Simulation summary

| compound | symmetry | case | theory | result | observed |
|---|---|---|---|---|---|
| C15 Au2Pb | - | - | r2SCAN | calculated Eg 0.00 eV | band gap = 0 eV (a metal, no gap) |
| Bi7Br3 | #12 | at p = 1 GPa | PBEsol | lattice parameter a 17.74 Å; unit-cell edge length b 4.984 Å; lattice parameter c 7.404 Å; mass per unit volume 8.837 g/cm^3; nearest-neighbor distance averaged over all atoms 2.987 Å; shortest Br nearest-neighbour distance 2.865 Å | - |